a-InGaZnO4 at a low density of 4.75 g/cm³, In atom (with a share of the trapped electrons; neighbours O at 2.15, 2.19 and 2.33 Å; nearest metal In at 2.87 Å; 2.96 Å from the defect) at an O vacancy holding one H (charge -1; as H on metal; the missing O was bonded to 2 In, 1 Ga and 1 Zn; nearest metals Ga at 1.7 Å, Zn at 2.6 Å, In at 2.6 Å, In at 3.0 Å and Zn at 3.4 Å) by LAK on r2SCAN geometries (remark: such values missed their lab check, which had only other elements; a learned potential made the glass; it may ionize in a larger cell; metals trap two of the electrons, and in HSE06 such forms are almost never as stable as charge +1; includes a lasting rearrangement of the glass; the sign means little, as η is near 1) -> ¹¹⁵In nuclear quadrupole coupling constant (C_Q) 274 MHz, asymmetry parameter of the nuclear quadrupole interaction 0.99